Compound & Space group & Case & Method & Result \\
\hline
BaNiO2 & P3121, trigonal & magnetic moments in a 120° arrangement & LDA+U & highest spin moment of any atom 1.528 μ_B; total energy relative to the ferromagnetically initialised calculation 14.77 meV per Ni atom \\
TaAgZn6 & P4/mmm, tetragonal & - & PET-MAD-S 1.6 (machine-learned potential) & lowest Γ-point phonon frequency excluding acoustic modes (imaginary reported as negative) 81.30 cm-1 \\
Ta2HfGe3C6 & P3m1 & - & DFT-r2SCAN & density of states N(E) averaged over approximately EF ± 0.4 eV 0.282 states/eV per atom; Hill-averaged shear modulus GH 79.32 GPa; E_VRH 207.5 GPa; C11 328.7 GPa; C12 102.1 GPa; C13 103.2 GPa \\
Al3GaBP5 & Cm, monoclinic & uniaxial strain ε = -2% along [001] & PET-OMat-S+D3(BJ) (machine-learned potential) & E_strained − E_unstrained 2.419 meV/atom; σ_uniaxial (tensile > 0) -2.102 GPa \\